Simulation summary

Formula; Space group; Functional; Result
SnMg₂N; P6₃/mmc; DFT (r2SCAN); "ε_2^inter(3 eV) 6.1; ε_2^inter(5 eV) 5.2"
CaSr₂As₂; Ibam; r²SCAN+rVV10; "Sr-site V_zz -6.35 ×10²¹ V/m²; asymmetry parameter of the electric field gradient at Sr 0.14; absolute value of the nuclear quadrupole coupling constant of strontium 46.8 MHz; highest NQR transition frequency for Sr 7.79 MHz; Ca-site V_zz 2.12 ×10²¹ V/m²; asymmetry parameter of the electric field gradient at Ca 0.97"
Bi₂K₂CsBr₉; P321; hybrid DFT (HSE06); "calculated min. direct gap 3.13 eV; calculated energy gap including spin-orbit interaction 2.13 eV; calculated min. direct gap (incl. SOC) 2.33 eV"
Mg₃Gd; Fm3̄m; DFT (r2SCAN); "average Bader charge of Gd 0.46 e; average Bader charge of Mg -0.15 e"